Computed values

MgTiCo4 (F-43m) was studied in r²SCAN, where its avg. Bader vol. (Mg) equals 5.3 Å^3, its avg. Bader vol. (Ti) equals 11.1 Å^3 and its avg. Bader vol. (Co) equals 15.0 Å^3.

Within r²SCAN, SrAgZnSn2 (I-4m2) is found to have an avg. Bader vol. (Sr) of 20.9 Å^3, an avg. Bader vol. (Ag) of 24.0 Å^3, an avg. Bader vol. (Zn) of 19.3 Å^3 and an avg. Bader vol. (Sn) of 30.7 Å^3.

CaFe(NO)(CN)5·4H2O (#2) was studied in r²SCAN+rVV10, where its avg. Bader vol. (Ca) equals 12.1 Å^3, its avg. Bader vol. (Fe) equals 7.6 Å^3, its avg. Bader vol. (C) equals 10.4 Å^3, its avg. Bader vol. (O) equals 18.3 Å^3, its avg. Bader vol. (N) equals 19.4 Å^3 and its avg. Bader vol. (H) equals 2.3 Å^3.

Within r²SCAN+rVV10, MoO2Br2 (molybdenum dibromide dioxide) (#25) is found to have an avg. Bader vol. (Mo) of 10.1 Å^3, an avg. Bader vol. (O) of 14.3 Å^3 and an avg. Bader vol. (Br) of 38.1 Å^3.

GdK3P2S8 (#4) was studied in r²SCAN+rVV10, where its avg. Bader vol. (K) equals 21.4 Å^3, its avg. Bader vol. (Gd) equals 16.6 Å^3, its avg. Bader vol. (P) equals 9.7 Å^3 and its avg. Bader vol. (S) equals 31.3 Å^3.

Mn2NiPt9 (P4/mmm) was studied in r²SCAN, where its avg. Bader vol. (Mn) equals 9.5 Å^3, its avg. Bader vol. (Ni) equals 10.0 Å^3 and its avg. Bader vol. (Pt) equals 16.5 Å^3.

C3H8INO2 (P21/c) was studied in r²SCAN+rVV10, where its avg. Bader vol. (C) equals 7.5 Å^3, its avg. Bader vol. (H) equals 4.8 Å^3, its avg. Bader vol. (O) equals 17.2 Å^3, its avg. Bader vol. (N) equals 12.7 Å^3 and its avg. Bader vol. (I) equals 56.2 Å^3.

Within r²SCAN, WTa4Ti (#12) is found to have an avg. Bader vol. (Ti) of 10.8 Å^3, an avg. Bader vol. (Ta) of 18.2 Å^3 and an avg. Bader vol. (W) of 21.3 Å^3.

Within r²SCAN, ZnPt7Si2 (#139) is found to have an avg. Bader vol. (Pt) of 18.2 Å^3, an avg. Bader vol. (Zn) of 10.2 Å^3 and an avg. Bader vol. (Si) of 7.2 Å^3.

La2MgGeO6 (R-3) was studied in r²SCAN, where its avg. Bader vol. (La) equals 17.3 Å^3, its avg. Bader vol. (Mg) equals 4.3 Å^3, its avg. Bader vol. (Ge) equals 5.8 Å^3 and its avg. Bader vol. (O) equals 12.1 Å^3.

Within r²SCAN, Al8V4Sc (#139) is found to have an avg. Bader vol. (Sc) of 12.6 Å^3, an avg. Bader vol. (V) of 14.6 Å^3 and an avg. Bader vol. (Al) of 17.9 Å^3.

Sn3InCa2 (#65) was studied in r²SCAN, where its avg. Bader vol. (Ca) equals 14.7 Å^3, its avg. Bader vol. (In) equals 27.8 Å^3 and its avg. Bader vol. (Sn) equals 34.8 Å^3.

Within r²SCAN, Y6Sr13F43 (#146) is found to have an avg. Bader vol. (Sr) of 16.0 Å^3, an avg. Bader vol. (Y) of 12.6 Å^3 and an avg. Bader vol. (F) of 13.9 Å^3.

K4MnSc3Te8 (R-3m) was studied in r²SCAN+rVV10, where its avg. Bader vol. (K) equals 22.1 Å^3, its avg. Bader vol. (Mn) equals 14.0 Å^3, its avg. Bader vol. (Sc) equals 11.9 Å^3 and its avg. Bader vol. (Te) equals 45.9 Å^3.

Within r²SCAN, AlHg2NaF8 (#12) is found to have an avg. Bader vol. (Na) of 8.8 Å^3, an avg. Bader vol. (Hg) of 18.5 Å^3, an avg. Bader vol. (Al) of 3.0 Å^3 and an avg. Bader vol. (F) of 14.8 Å^3.

Within r²SCAN, Cu2BaH4 (#9) is found to have an avg. Bader vol. (Ba) of 27.0 Å^3, an avg. Bader vol. (Cu) of 14.7 Å^3 and an avg. Bader vol. (H) of 8.1 Å^3.

In2Au5Cu5 (#12) was studied in r²SCAN, where its avg. Bader vol. (Cu) equals 12.0 Å^3, its avg. Bader vol. (Au) equals 19.6 Å^3 and its avg. Bader vol. (In) equals 15.5 Å^3.

Within r²SCAN+rVV10, K2IrBr6 (Fm-3m) is found to have an avg. Bader vol. (K) of 22.1 Å^3, an avg. Bader vol. (Ir) of 15.7 Å^3 and an avg. Bader vol. (Br) of 33.8 Å^3.

W4Mo3 (I4/mmm) was studied in r²SCAN, where its avg. Bader vol. (W) equals 16.3 Å^3 and its avg. Bader vol. (Mo) equals 15.1 Å^3.

Within r²SCAN+rVV10, C21H19N3O4 (#1) is found to have an avg. Bader vol. (C) of 9.6 Å^3, an avg. Bader vol. (H) of 5.9 Å^3, an avg. Bader vol. (O) of 16.1 Å^3 and an avg. Bader vol. (N) of 14.5 Å^3.

PtSbS (#29) was studied in r²SCAN, where its avg. Bader vol. (Pt) equals 21.3 Å^3, its avg. Bader vol. (Sb) equals 20.6 Å^3 and its avg. Bader vol. (S) equals 20.7 Å^3.

Within r²SCAN, Ga2RhSr (#62) is found to have an avg. Bader vol. (Sr) of 18.5 Å^3, an avg. Bader vol. (Rh) of 23.0 Å^3 and an avg. Bader vol. (Ga) of 19.5 Å^3.

AuPt3Pd4 (#12) was studied in r²SCAN, where its avg. Bader vol. (Pd) equals 14.2 Å^3, its avg. Bader vol. (Pt) equals 16.5 Å^3 and its avg. Bader vol. (Au) equals 16.6 Å^3.

Au11PtLa (#12) was studied in r²SCAN, where its avg. Bader vol. (La) equals 21.1 Å^3, its avg. Bader vol. (Pt) equals 17.7 Å^3 and its avg. Bader vol. (Au) equals 19.1 Å^3.